According to r2SCAN+rVV10, for the best-conducting or the mean polarisation, Nb5Sb4 [I4/m, tetragonal] (remark: above a zero of ε1 at 0.40 eV that is too damped to count) has a lowest plasmon excitation energy (polarization-averaged or polarized along the best-conducting direction) of 18.75 eV.